Calculated properties

* Si(100)-(2×1), with one NH2 and one H on each dimer, and every NH2 on the same side of the row, band of the Mo-N stretch of NH bonded to Mo and Si (mixed with the Si-N stretch of NH bonded to Mo and Si; one mode per cell) at the reacting site after the step N-H* + MoO2Cl2 → N-MoO2Cl* + HCl, 1.2 nm² cell: r2SCAN+rVV10 (remark: not checked against measurements; this method's intensities are noisy on Si and Ge, and weak ones by twofold or more; the product may have lower forms) integrated IR absorption intensity per cell, polarised along the surface normal 70 km/mol
* α-cristobalite SiO2(101) with 4.9 single silanols per nm², band of the Mo-O stretch of O bonded to Mo and Si (mixed with the Si-O stretch of O bonded to Mo and Si; one mode per cell) at the reacting site before the step O-MoCl4* + H2O → O-MoCl3(OH)* + HCl (earlier: MoCl5 binds at O-H and loses Cl as HCl), 1.6 nm² cell: r2SCAN+rVV10 (remark: not checked against measurements) integrated IR absorption intensity per cell, polarised along the surface normal 370 km/mol